Computed values

WC gives BaSrMg2SeS3 (Pmm2) (remark: doubtful: it includes the strain energy of another functional's geometry) an energy relative to the composition-weighted average of Ba2Mg2SeS3 and Sr2Mg2SeS3 in their Pmm2 forms of 9.453 meV atom⁻¹.